Calculated properties

With hybrid DFT (HSE06), we obtain for Ti2WCo3AlGe2 (Pm) (remark: doubtful: it includes the strain energy of another functional's geometry) a heat of formation of -0.22 eV/atom.
With DFT (PBEsol), we obtain for Ta3Ru3AgAl (No. 25) a heat of formation of -0.05 eV/atom.
With DFT (r2SCAN), we obtain for Ru5Cu2Ni (R-3m) a heat of formation of 0.39 eV/atom.
With optPBE-vdW, we obtain for CdGeO3 perovskite (No. 62) (remark: doubtful: it includes the strain energy of another functional's geometry) a heat of formation of -1.50 eV/atom.
Calculations on BiTe2I4 (No. 2) with PET-OMat-S+D3(BJ) (machine-learned potential) yield a heat of formation of -0.48 eV/atom.
Calculations on Cd2AlIn3O8 (No. 166) with hybrid DFT (HSE06) yield a heat of formation of -1.73 eV/atom.
With DFT (PBEsol), we obtain for SrCaLa2Ag2Se6 (No. 6) a heat of formation of -1.54 eV/atom.
Calculations on V2Hf2C3 (No. 160) with DFT (PBEsol) yield a heat of formation of -0.64 eV/atom.